Formula	Space group	Case	Functional	Remark	⁶⁹Ga isotropic hyperfine coupling [MHz]	Ga-69 dipolar hyperfine constant A_dip (A∥ = A_iso + 2A_dip) [MHz]
wurtzite GaN	P63mc	vacancy of Ga next to a vacancy of N, charge +2, spin 1, about Cs symmetry, nucleus: Ga with 4 N at 1.93 to 1.95 Å, 1.93 Å from the atom with the most spin, mean of 2 alike	r²SCAN on HSE06 geometries	the isotropic part lacks core polarization; in a test radical the isotropic part was over 25% off the all-electron value	-49.8	0.58